Calculated properties

HSE06 gives NiO3Sc (R3c) (remark: doubtful: it includes the strain energy of another functional's geometry) a ΔHf of -2.33 eV atom⁻¹.
optB88-vdW predicts that Mo2S2SeTe (P21/m) (remark: doubtful: it includes the strain energy of another functional's geometry) has a ΔHf of -0.69 eV atom⁻¹.
r2SCAN+rVV10 gives Cu4GeTe5 (R-3m) (remark: doubtful: it includes the strain energy of another functional's geometry) a ΔHf of 0.02 eV atom⁻¹.
PBEsol gives Ba2SSe3Si (P21/m) a ΔHf of -1.52 eV atom⁻¹.
r²SCAN gives AlCdPt2 (P4/mmm) a ΔHf of -0.81 eV atom⁻¹.
MACE-MPA-0+D3(BJ) (machine-learned potential) predicts that Ge2TiSiO8 (Pmmm) has a ΔHf of -2.44 eV atom⁻¹.
PBEsol predicts that RuPd2NiSi4 (Pm) has a ΔHf of -0.63 eV atom⁻¹.
PET-OMAD-S (machine-learned potential) gives AlAs3In3P (P3m1) a ΔHf of -0.24 eV atom⁻¹.
BEEF-vdW predicts that Ni6FeIr (P-3m1) (remark: doubtful: it includes the strain energy of another functional's geometry) has a ΔHf of -0.01 eV atom⁻¹.
SevenNet-0 (machine-learned potential) gives BiPbPd6 (P4/mmm) a ΔHf of -0.27 eV atom⁻¹.
When Ca3O5Si (phase not stated) is measured, the formation enthalpy is -2929.2 kJ/mol (single crystal, 298 K). HSE06 gives Ca3O5Si (I4/mcm) a ΔHf of -3.09 eV atom⁻¹.
WC predicts that SrPd4O8 (R-3m) (remark: doubtful: it includes the strain energy of another functional's geometry) has a ΔHf of -0.87 eV atom⁻¹.
MS-B86bl predicts that GeLu4O14Si3 (R-3m) (remark: doubtful: it includes the strain energy of another functional's geometry) has a ΔHf of -2.84 eV atom⁻¹.
PBEsol gives In7Pd2Y3 (R-3m) a ΔHf of -0.49 eV atom⁻¹.
PET-OMAD-S (machine-learned potential) predicts that Ag2GeSn3Te6 (C2/m) has a ΔHf of -0.18 eV atom⁻¹.
PET-OMat-S (machine-learned potential) gives ErIrSi3 (I4mm) a ΔHf of -0.76 eV atom⁻¹.
PET-OMat-S (machine-learned potential) gives FeSnTi (P63/mmc) a ΔHf of -0.17 eV atom⁻¹.
PBEsol gives Cd2Ga3 (R-3m) a ΔHf of 0.09 eV atom⁻¹.
r²SCAN gives Ba3O8Rh2Sr (P-3m1) a ΔHf of -1.94 eV atom⁻¹.
PBEsol gives Co5In6Ni (Cmmm) a ΔHf of 0.05 eV atom⁻¹.
r²SCAN predicts that Mg6Ni8ZnCd (Cmmm) has a ΔHf of -0.11 eV atom⁻¹.
PET-OMat-S (machine-learned potential) predicts that Ge2Pd2U (I4/mmm) (remark: not the ground state) has a ΔHf of -0.46 eV atom⁻¹.
HSE06 predicts that Zr2SbP (P63/mmc) (remark: doubtful: it includes the strain energy of another functional's geometry) has a ΔHf of -1.31 eV atom⁻¹.
MS2 gives GaIn3O16Ta4 (C2) (remark: doubtful: it includes the strain energy of another functional's geometry) a ΔHf of -2.50 eV atom⁻¹.